PBEsol+SOC predicts that FeYGe [No. 139] has a net spin moment of 0.07 μB/atom.

As measured, PbSbO2Cl (Cmcm) has a refractive index of 2.35 (nadorite, single crystal, at 671 nm, lithium light). DFT-PBEsol gives nadorite (PbSbO2Cl) an average electronic part of the relative permittivity of 5.958 and a n_avg (long-wavelength limit, mean over directions) of 2.441.